{"compound": "3C-SiC", "space_group": "F-43m", "system": "P on Si's site next to a vacancy of C, 3C polytype, charge +2, spin 1/2, about C3v symmetry, nucleus: C with 4 Si at 1.84 to 1.91 Å, 4.87 Å from the atom with the most spin, mean of 3 alike", "method": "HSE06 hybrid DFT", "A(¹³C) principal value (smallest in magnitude) [MHz]": 6.18, "principal ¹³C hyperfine coupling constant of intermediate magnitude [MHz]": 6.19, "largest-magnitude principal value of the ¹³C hyperfine tensor [MHz]": 16.4, "core polarisation term of the ¹³C isotropic HFCC [MHz]": -3.40}